DFT results

| compound | space group | functional | remark | net magnetization [μ_B/atom] |
|---|---|---|---|---|
| F8 In1 Nb1 | P-1 | r2SCAN+rVV10 | - | 0.00 |
| Ca3Lu2CrFe4C10 | Amm2 | GGA-PBEsol | - | 0.00 |
| B1 Cl1 Ge1 N2 | Cmcm | r2SCAN+rVV10 | - | 0.00 |
| Fe2 Si4 Y3 | Amm2 | r²SCAN | the magnetic order is undecided | 0.50 |
| Ba1 Se4 Sn1 Zn1 | Pnnm | r²SCAN | - | 0.00 |
| Fe2 Mn1 V4 | Cmmm | r²SCAN | - | 0.21 |
| S2 Se1 Ti2 | C2/c | HSE06+D3 | - | 0.10 |
| C4 Ga4 N8 O2 | Cc | r2SCAN+rVV10 | - | 0.00 |